First-principles data

| crystal | symmetry | functional | remark | result |
|---|---|---|---|---|
| GeB39As37Te(10-10) surface | P3 | r2SCAN meta-GGA | may be polar | surface energy per unit area 1.62 J/m^2 |
| RbBiF4 | Ama2 | r2SCAN meta-GGA | - | total magnetic moment per atom 0.00 μ_B/atom |